Formula, Symmetry, Case, Method, Remark, "Change in work of separation per Pd solute atom vs. the undoped crystal, without surface relaxation [eV]", "Critical stress σ_c for rigid cleavage, estimated at the r²SCAN peak-stress opening [GPa]", "Relative change in maximum cleavage stress with respect to the pristine crystal, estimated at the separation where the r²SCAN traction peaks [%]"
hexagonal tantalum nitride, P-6m2, "(10-10) cleavage through a layer of substitutional Pd on Ta sites, WC-type, Pd at 2.95 atoms/nm² (1 per 4 primitive cells of the plane), neutral cell, cleavage between planes 1.70 Å apart, N outermost on one fracture face and Ta on the other", r2SCAN+rVV10 on r2SCAN geometries, not checked against measurements; r2SCAN probably overstates the clean faces' magnetism, -4.56, 45.0, -30.7